Simulation summary

Crystal & Space group & Case & Functional & Remark & Result \\
\hline
Ta$_{24}$MoW$_{11}$ & No. 8 & - & HSE03 & - & near-Fermi-level density of states (DOS, window half-width ≈ 0.4 eV) 0.846 states/eV per atom \\
Ta$_2$Se & No. 129 & substitutional Zr on the Ta site ($\mathrm{Zr_{Ta}}$) (14-fold site), 1 out of 16 & r2SCAN+D3(BJ) & - & near-Fermi-level density of states (DOS, window half-width ≈ 0.4 eV) 0.522 states/eV per atom \\
VCo5 & C2/m & - & PBEsol & doubtful & near-Fermi-level density of states (DOS, window half-width ≈ 0.4 eV) 1.285 states/eV per atom; spin polarization P close to the Fermi level -34.80 %; largest local magnetic moment (spin contribution) 1.235 μ_B \\
MgFe$_3$C & No. 166 & substitutional P on the C site ($\mathrm{P_{C}}$), 1 out of 7 & r2SCAN & - & near-Fermi-level density of states (DOS, window half-width ≈ 0.4 eV) 0.652 states/eV per atom; spin polarization P close to the Fermi level -51.54 %; net spin magnetization integrated over the cell 50.91 μ_B; largest local magnetic moment (spin contribution) 2.533 μ_B \\
LuY2Co9 & R-3m & - & PBEsol & - & near-Fermi-level density of states (DOS, window half-width ≈ 0.4 eV) 1.345 states/eV per atom; spin polarization P close to the Fermi level -53.37 %; largest local magnetic moment (spin contribution) 1.372 μ_B \\
TaRh$_2$ & No. 194 & - & optPBE-vdW & - & near-Fermi-level density of states (DOS, window half-width ≈ 0.4 eV) 0.770 states/eV per atom \\
Nb$_6$CN$_5$ & No. 187 & - & PBEsol & - & near-Fermi-level density of states (DOS, window half-width ≈ 0.4 eV) 0.297 states/eV per atom \\
1T-TaS2 & P-3m1 & Y substituting for Ta, 1 in 9 & r2SCAN+rVV10 & - & near-Fermi-level density of states (DOS, window half-width ≈ 0.4 eV) 0.435 states/eV per atom \\
HfGe$_2$ & No. 15 & substitutional Al on the Ge site ($\mathrm{Al_{Ge}}$) (6-fold site), 1 out of 20 & PBEsol & - & near-Fermi-level density of states (DOS, window half-width ≈ 0.4 eV) 0.270 states/eV per atom \\
TiTa5Al2C4 & P3m1 & - & HISS & - & near-Fermi-level density of states (DOS, window half-width ≈ 0.4 eV) 0.201 states/eV per atom \\
Ti$_5$NiSb$_3$ & No. 193 & substitutional Hf on the Ti site ($\mathrm{Hf_{Ti}}$) (8-fold site), 1 out of 20 & LDA & - & near-Fermi-level density of states (DOS, window half-width ≈ 0.4 eV) 0.837 states/eV per atom \\
NbFeNiGa & No. 216 & neutral missing Fe atom ($\mathrm{v_{Fe}}$), calculated in a cell of 32 atoms & r2SCAN & - & near-Fermi-level density of states (DOS, window half-width ≈ 0.4 eV) 0.471 states/eV per atom; spin polarization P close to the Fermi level 8.25 %; net spin magnetization integrated over the cell 14.1 μ_B; largest local magnetic moment (spin contribution) 1.712 μ_B \\